Computed values

Within DFT-PBEsol, Nb₂LiNaO₆ [R3] (under 2 GPa) is found to have an electron band mass of 1.41 m_e.
Y₂SSe₂ [P6̄m2] was studied in HSE06@PBE, where its calculated minimum direct band gap equals 2.636 eV.
Within DFT (LDA), Zr₂LaKO₆ [Amm2] is found to have an electron band mass of 0.67 m_e.
Ru₆LaLuSi₄ [P6/mmm] (under 3 GPa) was studied in DFT-r2SCAN, where its cell parameter a equals 5.541 Å, its cell length c equals 7.201 Å, its mass per unit volume equals 8.954 g/cm^3, its mean nearest-neighbour distance equals 2.531 Å, its distance from lutetium to the closest atom in its first coordination shell equals 3.199 Å and its longest Lu–X distance (X = first-shell neighbor) equals 3.601 Å.
MnRbSb [P4/nmm] was studied in DFT-PBEsol, where its bulk modulus B0 equals 21 GPa.
Within DFT-HSE06, TaBa₂ScO₆ [P4/mmm] (ordered P4/mmm structure with 33% unlike-atom pairs) (remark: doubtful: it includes the strain energy of another functional's geometry) is found to have a total energy with respect to the Pmm2-ordered phase of 0.659 meV per atom.
TlNaF₄ [R3̄m] was studied in GW (G₀W₀@PBE), where its calculated minimum direct band gap equals 5.975 eV.
Zn₂Cd₂Se₃Te [Pm] was studied in Stillinger-Weber (force field), where its average volume per atom equals 26.6 Å³ per atom.
Al₂SeS [Pmn2₁] (uniaxially strained by +0.5% along [001]) was studied in DFT-PBE, where its strain energy per atom equals 0.069 meV per atom and its axial stress under uniaxial loading (tensile positive) equals 0.192 GPa.
Within DFT-PBE, CoW3 [Fm-3m] (remark: doubtful: it includes the strain energy of another functional's geometry) is found to have a heat of formation of 0.29 eV atom⁻¹.
Al2PAs [P3m1] was studied in DFT-PBEsol, where its electron band mass equals 0.36 m_e.
NbZrSr₂O₆ [I4/m] was studied in DFT-PBE, where its average volume per atom equals 13.8 Å³ per atom.
Within DFT-PBE, 6H-silicon carbide [P6₃mc] ((0001) in-plane biaxial strain of +0.5%) is found to have a hole conductivity effective mass (directional harmonic mean) of 0.613 m_e, a strain energy per atom of 0.913 meV per atom and a mean in-plane stress (negative in compression) of 2.835 GPa. Experimentally, unstrained SiC (6H, P63mc) has a hole mass of 1 m_e.
An ultrathin sheet of ScSbSeTe₂ was studied in DFT-HSE06, where its calculated band gap Eg equals 1.28 eV.
Within DFT-r2SCAN, Nb₄Te₃ [R3̄m] is found to have a DOS within ~0.2 eV of EF of 0.922 states/eV per atom.
Within DFT-r2SCAN, SnCu₂Co [P6̄m2] (remark: not the ground state; doubtful: the run may have ended in a false, metastable or unconverged electronic or spin state) is found to have a heat of formation of 0.43 eV atom⁻¹.